DFT (r2SCAN) predicts that CrN9Ta17 [Cm] has a formation enthalpy of -0.98 eV/atom. DFT (r2SCAN) gives AlFeN4ScV [Cm] a formation enthalpy of -1.25 eV/atom. DFT-PBEsol gives Tm2OsTe [P63/mmc] a formation enthalpy of -0.54 eV/atom. r²SCAN+rVV10 gives Ta3Te5 [P21/m] a formation enthalpy of -0.36 eV/atom. DFT (r2SCAN) gives Sc2Mn5 [Cm] a formation enthalpy of -0.01 eV/atom. r²SCAN+rVV10 gives FeLa2S4 [Pbam] a formation enthalpy of -1.84 eV/atom. DFT (r2SCAN) predicts that CuNiSc2 [Pm-3m] has a formation enthalpy of -0.37 eV/atom. r²SCAN+rVV10 predicts that VOSe [P1] has a formation enthalpy of -1.71 eV/atom. DFT (r2SCAN) gives CoFe2P2W [Pmn21] a formation enthalpy of -0.34 eV/atom. DFT (r2SCAN) predicts that Cr4Si3 [P-1] has a formation enthalpy of -0.18 eV/atom. r²SCAN+U gives Cu8Fe2O7 [C2] a formation enthalpy of -0.83 eV/atom. hybrid DFT (HSE06) gives F6NiSr [R-3] a formation enthalpy of -2.58 eV/atom. DFT (r2SCAN) gives Mg3O5Zr [Pmma] a formation enthalpy of -3.17 eV/atom. DFT (r2SCAN) predicts that Pb2ScOsO6 [Ima2] has a formation enthalpy of -1.78 eV/atom. r²SCAN+U gives HfO5Ti3 [C2/m] a formation enthalpy of -2.96 eV/atom. HSE06+D3 predicts that ZnGa(CN2)N [P-421m] has a formation enthalpy of -0.25 eV/atom.